- LiV5O7F (R3m): r2SCAN+U theoretical E<sub>g</sub> (direct) 0.82 eV
- Pt<sub>3</sub>Se<sub>2</sub> (R32): r2SCAN+rVV10 average volume per atom 18.6 Å³ per atom
- TiCrSrO<sub>6</sub> (P-1): r2SCAN meta-GGA formation energy from the elements -2.76 eV atom⁻¹
- Pa<sub>3</sub>Bi<sub>2</sub>LuO<sub>12</sub> (C2/m): HSE06 hybrid DFT formation energy from the elements -3.08 eV atom⁻¹
- Ti<sub>7</sub>Ge (Pmmn): r2SCAN meta-GGA theoretical VBM–CBM gap 0.00 eV
- Co3Rh2Pt (P6322): r2SCAN meta-GGA average volume per atom 12.9 Å³ per atom
- Nb<sub>3</sub>Ge<sub>5</sub> (P-42<sub>1</sub>m): r2SCAN meta-GGA formation energy from the elements -0.31 eV atom⁻¹
- AlNi<sub>2</sub>O<sub>4</sub> (Fd-3m): r2SCAN meta-GGA formation energy from the elements -1.86 eV atom⁻¹